Simulation summary

Li6LaGe2 (space group P-3m1, trigonal) by r2SCAN+rVV10 -> density 3.05 g/cc, formation energy with respect to competing phases 45 meV atom⁻¹, cohesion energy 2.85 eV/atom, density of states at the Fermi level 0.40 per eV per atom